First-principles data

[r²SCAN] SrSb2Te4 (space group P21/m), spin-unpolarized: ΔHf = -0.62 eV atom⁻¹